When the hydrogen interstitial (H_i) in the vicinity of the bixbyite In<sub>2</sub>O<sub>3</sub>(001)–amorphous Al<sub>2</sub>O<sub>3</sub> interface (bixbyite In<sub>2</sub>O<sub>3</sub>, d = 2.1 Å from interface 1, coordinated by 1 O for q = +1 and by 1 In for q = -1) is calculated with DFT-HSE06 (remark: one site in one model), the net spin moment (charge state 0) is 1 μB, the intrinsic atomic orbital (IAO) charge of the H atom (charge state 0) is 0.05 e and the largest Hirshfeld spin of one atom, on H (charge state 0) is 0.44 μB.
We ran RPBE on rescaled r2SCAN geometries on Cl in an interstitial position (Cl<sub>i</sub>) in hafnium monocarbide [Fm-3m] (alternative low-energy site, Cl kicks out a host C atom and occupies its site, coordinated by 6 Hf and 6 C, 0.04 Å from the nearest ideal C position, with host C displaced off-lattice) (remark: not checked against measurements) and found that its relative energy (above r2SCAN's most stable site, which has Cl next to 6 Hf and 2 C, host C displaced off the lattice sites; without zero-point energy) is 0.05 eV.
When cluster of 6 Zn atoms on Cu(111) (lowest total energy among the structures sampled, no cluster-surface reaction) is calculated with RPBE (remark: the same calculation in r2SCAN+rVV10 missed its lab check; a larger cell may hold a lower, longer shape), the binding energy per atom against isolated adatoms (positive if bound) is 0.05 eV, the energy to detach one atom as an isolated adatom is 0.19 eV, the energy per atom relative to the bulk metal is -0.04 eV, the binding energy per atom against free atoms (positive if bound) is 0.78 eV, the energy to split into adsorbed clusters of 4 and 2 atoms is 0.43 eV and the energy to split into adsorbed clusters of 3 and 3 atoms is 0.21 eV.
When Mn on Ga's site in zinc-blende GaP [F-43m] (charge 0, spin 2, about C3v symmetry, nucleus: P with 3 Ga at 2.34 to 2.35 Å and 1 Mn at 2.40 Å, 2.4 Å from the atom with the most spin, mean of 3 alike) is calculated with DFT-HSE06 (remark: the isotropic part lacks core polarization), the isotropic ³¹P hyperfine coupling a is -4.72 MHz and the axial ³¹P hyperfine coupling b (A∥ = a + 2b) is -4.14 MHz.
We ran binary-encounter-Bethe (BEB) theory on G0W0 levels//ωB97X-D3(BJ) on gaseous FeBr2(CO) (name: dibromo(carbonyl)iron) (remark: not checked against measurements) and found that its total electron-impact ionization cross section at 12 eV is 0.854 Å², its total electron-impact ionization cross section at 15 eV is 3.00 Å², its total electron-impact ionization cross section at 20 eV is 6.10 Å², its total electron-impact ionization cross section at 30 eV is 10.4 Å², its total electron-impact ionization cross section at 50 eV is 13.8 Å² and its total electron-impact ionization cross section at 70 eV is 14.5 Å².
When an O atom (bonded to 2 In and 1 Ga at 1.88 to 2.09 Å) in a-In-Ga-O (cation ratio In:Ga = 1:5) (quenched structure 7, no defects) is calculated with r2SCAN with semicore states (remark: such values missed their lab check; a learned potential made the glass), the quadrupole coupling C_Q of ¹⁷O is 5.88 MHz.
We ran transition-state theory on HSE06-D3(BJ)//r2SCAN+rVV10 on the etch step F2(g) → F (on a further Ge and a further Si) + F (on the site's own Si), with the surface's Ge-Si parted (the first reaction of F2 near the Si-Ge dimer bond of (*Ge)2(*GeF)SiF) on Si0.5Ge0.5(100)-(2×1), with one F on each dimer atom (near the site: one Ge atom starts bonded to F at 1.74, Si at 2.40, Si at 2.41, Si at 2.46 Å, 1.22 nm² cell) (remark: r2SCAN+rVV10 missed its lab check on barriers; another bond may react more easily; one random arrangement of the alloy; the saddle may be that of another motion) and found that its log10 of the rate of crossing the barrier in s⁻¹ (from the gas at 1 Torr, per free site, 25 °C) is 3.2, its log10 of the rate of crossing the barrier in s⁻¹ (from the gas at 1 Torr, per free site, 250 °C) is 3.4 and its log10 of the rate of crossing the barrier in s⁻¹ (from the gas at 1 Torr, per free site, 600 °C) is 3.6.
We ran optB88-vdW//rev-vdW-DF2 on the reaction HCHO* → HCO* + H* on Ru(0001) precovered with 1.3 cod per nm² (1.59 nm² cell, cod: 1,5-cyclooctadiene) (remark: the same calculation in rev-vdW-DF2 missed its lab check on clean surfaces' barriers) and found that its activation barrier from the adsorbed reactant is 0.40 eV and its reverse activation barrier from the separately adsorbed products is 0.69 eV.
When vanadium incorporated on the Cd sublattice in Mg<sub>3</sub>CdTe<sub>4</sub> [P-43m] (chemically ordered alloy) is calculated with DD-RSH-CAM (remark: this method missed its lab check), the highest stable charge is 1 e and the lowest stable charge is 0.00 e.
We ran G0W0@ωB97X-D3(BJ)//ωB97X-D3(BJ) on gaseous BCpMe2 (name: (cyclopentadienyl)dimethylborane) and found that its binding energy of occupied level 7 (counted from the highest, with levels of like energy grouped) is 13.5 eV, its binding energy of occupied level 8 (counted from the highest, with levels of like energy grouped) is 13.9 eV, its binding energy of occupied level 9 (counted from the highest, with levels of like energy grouped) is 14.3 eV, its binding energy of occupied level 10 (counted from the highest, with levels of like energy grouped) is 14.6 eV, its binding energy of occupied level 11 (counted from the highest, with levels of like energy grouped) is 15.4 eV and its binding energy of occupied level 12 (counted from the highest, with levels of like energy grouped) is 17.2 eV.
When Ti in an interstitial position (Ti<sub>i</sub>) in C-type lanthana is calculated with DD-RSH-CAM (remark: a lower state may be missing; a further charge may be stable; this method missed its lab check), the highest stable charge is 4 e and the lowest stable charge is 0.00 e.
When an extra Ag atom in amorphous SiOCN with 11% H (charge 0, mean over cells) is calculated with HSE06 on r2SCAN geometries (remark: not checked against measurements; the glass is a bond-switching model), the barrier to migrate 10 Å from its lowest site is 1.12 eV.
When an O atom (bonded to 1 In and 3 Zn; 3.44 Å from the defect) at an O vacancy (charge 0; the missing O was bonded to 1 In and 3 Zn; nearest metals Zn at 1.8 Å, Zn at 1.9 Å, In at 2.2 Å, Zn at 2.8 Å and Zn at 3.4 Å) in a-In-Zn-O (cation ratio In:Zn = 1:3) is calculated with DFT-r2SCAN (remark: not checked against measurements; a learned potential made the glass; with the core hole its sign may differ), the initial-state O 1s binding-energy shift (relative to its element's mean in the defect-free film) is -0.07 eV and the initial-state O 1s binding-energy shift (relative to the same atom without the defect) is -0.08 eV.
When N on O's site next to P on Si's site in HfSiO4 [I41/amd] (charge +1, spin 1/2, about Cs symmetry, nucleus: N with 1 P at 1.63 Å and 2 Hf at 2.24 to 2.32 Å, part of the defect and with the most spin) is calculated with DD-PBE0 on HSE06 geometries, the isotropic ¹⁴N hyperfine coupling a is 25.0 MHz, the axial ¹⁴N hyperfine coupling b (A∥ = a + 2b) is 38.9 MHz, the quadrupole coupling eQVzz/h of ¹⁴N is 5.45 MHz and the net spin on the atom (in its Voronoi cell) is 0.844 electrons.
We ran HSE06 on r2SCAN geometries on a Zn atom (bonded to 3 O; to 4 O without the defect; 1.63 Å from the defect) at an O vacancy with one H 2.9 Å away (charge -1; as H on metal; the missing O was bonded to 1 In and 3 Zn; the metals nearest to the vacant site are Zn at 1.5 Å, Zn at 1.6 Å, Zn at 1.9 Å, In at 2.7 Å and In at 2.9 Å) in a-In-Zn-O (cation ratio In:Zn = 1:2) (remark: such values missed their lab check; a learned potential made the glass; metals trap two of the electrons, and in HSE06 such forms are almost never as stable as charge +1) and found that its quadrupole coupling C_Q of ⁶⁷Zn is 10.3 MHz.
We ran HSE06 on r2SCAN geometries on As substituting for Ga at the As-core 60° perfect dislocation in gallium(III) arsenide [F-43m] (Burgers vector 1/2⟨110⟩, line along ⟨110⟩, glide plane (111), core structure: glide set, with a 5/7 ring and a single period, one defect per 16.0 Å of line) (remark: the same calculation in r2SCAN missed its lab check in Si) and found that its binding energy to the dislocation (positive if they attract, Fermi level at mid-gap, charge 0 at the core and +1 in the bulk) is 0.90 eV, its binding energy to the dislocation (positive if they attract, charge +2) is 0.92 eV, its binding energy to the dislocation (positive if they attract, charge +1) is 0.75 eV and its binding energy to the dislocation (positive if they attract, charge 0) is 1.08 eV.
We ran r2SCAN ΔSCF on Al on Y's site next to Si on Y's site in cubic Y2O3 [Ia-3] (charge -1, on the Y site with 6 O at 2.28 Å and the Y site with 6 O at 2.25 to 2.33 Å, atom: Si with 3 O at 1.73 to 1.81 Å, part of the defect) (remark: such values missed their lab check; the frozen core may make Si's shifts 10 to 20% too large) and found that its core-level Si 2p binding-energy shift (relative to Si on Y's site at charge +1) is -2.38 eV, its initial-state part of the Si 2p shift (relative to Si on Y's site at charge +1) is -1.87 eV and its final-state (screening) part of the Si 2p shift (relative to Si on Y's site at charge +1) is -0.51 eV.
When CdS:Ga (wurtzite, P6₃mc) with Ga replacing 2.78% of the Cd atoms (5.5×10²⁰ cm⁻³) (ordered neutral dopants, r2SCAN+rVV10 lattice parameters of the pristine host, spin-orbit coupling neglected) is calculated with LAK on r2SCAN geometries (remark: the same calculation in HSE06 missed its lab check), the Fermi level above the valence band edge is 2.809 eV, the rise of the absorption edge is 0.942 eV, the optical effective mass of the electrons is 0.387 m_e and the unscreened plasma energy is 1.41 eV.
We ran ωB97M-V/SMD//B3LYP-D4 on the second transition state in the aqueous cleavage of the Si-C bond of Si(OH)3-CH2Si(OH)3 (a cluster model of SiC or SiCO) by acid hydrolysis with H3O⁺ (3 further explicit waters, etchant at 1 mol/L, dissociative path; at this point: Si-C breaks and H transfer) and found that its Si-C Wiberg bond order (bond to the leaving group) is 0.05, its intrinsic atomic orbital charge on the central Si is 1.98 e and its intrinsic atomic orbital charge on the leaving C is -0.95 e.
We ran LC-ωPBE-D3(BJ)/SMD//B3LYP-D4 on Ge-O bond breaking in the cluster Ge(GeH<sub>3</sub>)<sub>2</sub>(OH)-OGeH<sub>3</sub>, modelling the native oxide of germanium, by HCl in aqueous solution (with 3 extra water molecules treated explicitly, 1 mol L⁻¹ preassembled etchant, via an associative pathway) (remark: this method missed its lab check; the change with temperature is unreliable) and found that its log10 of the Eyring rate per bond in s⁻¹ (80 °C, 1 mol/L of preassociated etchant) is 8.3.
When one H atom captured by the N monovacancy in Ta<sub>4</sub>N<sub>3</sub> [I4/mmm] (energetically most favorable N site, H adjacent to 6 Ta) is calculated with DFT-r2SCAN, the Bader charge of H is -0.69 e and the Bader volume of H is 4.2 Å³.
When a single Pd adatom at a B step (with a triangular microfacet) of Ir(111) is calculated with r2SCAN+rVV10 (remark: this method missed its lab check on metal adatoms; the program warned about an electronic state), the adsorption energy at the step's foot, from the free atom (negative if bound) is -4.771 eV.
We ran PBEsol ΔSCF on r2SCAN+rVV10 geometries on a surface Al atom (bonded to 3 N, and to N of the adsorbate; 1.6 Å below the adsorbate-free surface's top heavy atom) beside intact adsorbed SiMe3(NMe2) on AlN(0001), with three F for every four top Al atoms (coverage 1.00 per nm²) (remark: its lab check passed, but had no case like this; the slab has an unscreened polarization field; the slab's own field lowers the top's lines by roughly 0.55 eV against the substrate's; a bond of the surface opens) and found that its core-level Al 2p3/2 binding-energy shift (relative to the substrate's own line) is 0.35 eV.
When a non-defective In-O bond near the Al<sub>2</sub>O<sub>3</sub>-on-In<sub>0.5</sub>Ga<sub>0.5</sub>As(001) interface (cation-terminated) (0.5 Å into the amorphous Al2O3 from interface 1, the upper cation-terminated (001) face of In0.5Ga0.5As against Al2O3, total charge 0, reaction: among the atoms of In-O + H2, a step that breaks As-In, As-In, Ga-O, In-O and H-H and forms In-O, In-O, Ga-H and O-H) is calculated with r2SCAN + harmonic transition-state theory (remark: one path at one site in one model; a more direct path may be much lower; only H's modes are counted; no tunnelling; not checked against measurements), the kinetic isotope effect on the forward rate, hydrogen over deuterium (at 125 °C) is 2.6 and the kinetic isotope effect on the forward rate, hydrogen over deuterium (at 400 °C) is 2.2.
We ran DFT-HSE06 on N_O near the a-Al<sub>2</sub>O<sub>3</sub>/a-InGaZnO<sub>4</sub> interface (0.6 Å from interface 2 in a-InGaZnO<sub>4</sub>, coordinated by 1 Al, 1 Ga and 1 In) (remark: one site in one model; the glass itself may hold the carrier; includes a wider rearrangement of the stack; not converged with the cell's size; an unsure charge correction; its depth differs with its charge; this method missed its lab check) and found that its transition level above valence band of amorphous InGaZnO4 (+5/+1) is 1.73 eV, its transition level below conduction band of amorphous InGaZnO4 (+5/+1) is 0.90 eV, its transition level above valence band of amorphous Al2O3 (+5/+1) is 1.60 eV and its transition level below conduction band of amorphous Al2O3 (+5/+1) is 3.84 eV.
We ran rev-vdW-DF2 on an ordered monolayer of the alcohol C8H18O (R-OH → RO* + H*, R = octyl, H* on a surface anion) on clean β-Ga<sub>2</sub>O<sub>3</sub>(010) slab (grafting density 1.46 molecules/nm², 1 per simulation cell) (remark: this kind of calculation missed its lab check; such changes were mostly too negative; includes a rearrangement of the surface) and found that its change in work function on coating (the step in the vacuum level, with no band bending) is -0.55 eV.
We ran r2SCAN+rVV10 on a slab model of the orthorhombic Pca21 ZrO<sub>2</sub> (101) surface (free-standing, 8 cation layers) (polar along c, each face carrying 3 H<sub>2</sub>O per 37 Å² cell, with 1 H⁺ fewer on the positive face and 1 more on the negative face) (remark: not checked against measurements; the bare film is only metastable; sensitive to the arrangement of H) and found that its change in ionisation energy from the bare film (from the bulk band edge, mean of both faces) is -1.20 eV.
When interstitially incorporated P in amorphous ZrB<sub>2</sub> (seeded in the largest open-volume sites and relaxed, site-averaged) is calculated with RPBE on r2SCAN geometries (remark: the same calculation in r2SCAN missed its lab check; a learned potential made the glass; other atoms move most in some hops; single hops understate the barrier to diffusion), the barrier of the easiest single hop is 1.26 eV and the solution energy at the easiest hop's saddle (against bulk P) is 1.35 eV.
We ran LAK ΔSCF on r2SCAN geometries on an O atom (neighbours Ga at 1.86 Å (which has 4 O), Ga at 1.87 Å (4 O), In at 2.10 Å (4 O)) in a-In-Ga-O (cation ratio In:Ga = 1:2) (quenched structure 7, no defects) (remark: not checked against measurements; a learned potential made the glass) and found that its core-level O 1s binding-energy shift (relative to its element's mean in the defect-free film) is 0.06 eV.
We ran DFT-HSE06 on V_O defect in amorphous In-Ga oxide, In/Ga = 1/1 (average over 12 sites with 1 In + 2 Ga around the O site, E<sub>F</sub> at the CBM, relative to ½O<sub>2</sub>) (remark: a learned potential made the glass; not checked against measurements) and found that its formation energy (charge +2) is 2.82 eV.
When an O atom (in HOZn; bonded to H and Zn, and to Hf of the surface) of the adsorbed product of the step O-ZnEt* + H2O → O-Zn(OH)* + C2H6 (earlier: ZnEt2 binds at O-H and loses Et as C2H6) on hydroxyl-covered monoclinic HfO<sub>2</sub>(-111) with OH densities of 2.3 nm⁻² (terminal) and 2.3 nm⁻² (bridging) (0.76 nm⁻² coverage) is calculated with r2SCAN+rVV10 (remark: the product may have lower forms), the bond length O-H is 0.96 Å, the bond length O-Zn is 1.91 Å, the bond length O-Hf (to the surface) is 2.22 Å and the height above the adsorbate-free surface's top heavy atom is 0.6 Å.
We ran binary-encounter-Bethe (BEB) theory on Hartree-Fock orbitals with an ωB97M-V threshold on gaseous TeH(OtBu) (name: (tert-butoxo)hydridotellurium) (remark: this method missed its lab check) and found that its peak total electron-impact ionization cross section is 16.9 Å².